First-principles data

Within PBEsol, La2Ru6InSi3 (No. 25) (+1.5% [001] uniaxial strain) is found to have a volume of 17.4 Å³/atom.
Within revTPSS, ordered TaWSe3.5Te0.5 (No. 1) (remark: doubtful: it includes the strain energy of another functional's geometry) is found to have a heat of formation of -0.62 eV/atom.
A 2D form of FeTaSe4 was studied in r2SCAN, where its work function Φ equals 5.01 eV.
InBNP (No. 156) ((0001)-plane biaxial strain: -0.8%) was studied in PBE+D3, where its strain energy equals 1.636 meV atom⁻¹ and its direction-averaged in-plane stress σip (positive for tension) equals -2.401 GPa.